{"compound": "Ti3SrBa2O9", "space_group": "Pm", "system": "Vac(Ba)^{0} defect, 30-atom simulation cell", "method": "rev-vdW-DF2", "remark": "doubtful: the moment doesn't fit the electron count, so bands are partly filled on this k-mesh", "net spin magnetization integrated over the cell [Bohr magnetons]": 0.565, "maximum atom-resolved spin moment [Bohr magnetons]": 0.038}
{"compound": "CoPd", "space_group": "R-3m", "system": "(10-10) surface, 5.4 Å film", "method": "r2SCAN+rVV10", "theoretical bandgap energy [eV]": 0.00, "experimental value": "bulk Pd0.5Co0.5 (alloy): band gap = 0 eV (metallic, no gap)"}
{"compound": "RuAl2", "space_group": "I4/mmm", "system": "(100) surface, 12.5 Å film", "method": "r²SCAN", "mean nearest-neighbour distance [Å]": 2.558, "vertical distance between the film's topmost and bottommost nuclei [Å]": 10.88, "closest atom–atom distance [Å]": 2.471}
{"compound": "InYSiGeO7", "space_group": "P1", "method": "GGA-PBE", "remark": "doubtful", "harmonic mean of the directional hole effective masses [mₑ]": 2.071}
{"compound": "MgCdZn2O4", "space_group": "Cm", "method": "GGA-PBE", "remark": "without LO-TO splitting", "top zone-centre optical mode [cm^-1]": 533}
{"compound": "MoW3O12", "space_group": "P4", "method": "GGA-PBEsol", "a [Å]": 5.241, "unit cell dimension c [Å]": 7.882}
{"compound": "TiHfZrPb3O9", "space_group": "Pm", "method": "MACE-MPA-0+D3(BJ) (machine-learned potential)", "volume per atom [A^3/atom]": 14.0}
{"compound": "PbSi2Ge3", "space_group": "Imm2", "method": "GGA-PBEsol", "D(E) averaged from about 0.2 eV below to about 0.2 eV above EF [states/eV per atom]": 0.068}
{"compound": "NiCoSi4", "space_group": "R-3m", "method": "DFT-LDA", "volume per atom [A^3/atom]": 12.4}
{"compound": "Ga3AlAs4", "space_group": "P3m1", "system": "neutral Ga vacancy (site 3 of 3), 32-atom cell, from the pure elements", "method": "DFT-LDA", "remark": "doubtful", "formation enthalpy [eV]": 3.22}
{"compound": "Si9C", "space_group": "R3m", "system": "N(C) defect, 1 of 4 replaced", "method": "GGA-PBE", "remark": "doubtful: it includes the strain energy of another functional's geometry", "energy of substitution [eV]": -1.68}
{"compound": "Al2InP3 (100)", "space_group": "Imm2", "system": "film thickness 4.0 Å", "method": "r²SCAN", "EA [eV]": 3.58}